Simulation summary

crystal	symmetry	system	method	cell volume per atom [Å³ per atom]
Ag2Ga2SeS3	P1	+2.4% (001) biaxial strain	SevenNet-l3i5 (machine-learned potential)	23.8
LiCuBi2S6	R3	-1.2% biaxial strain in the (0001) plane	DFT-PBE	22.5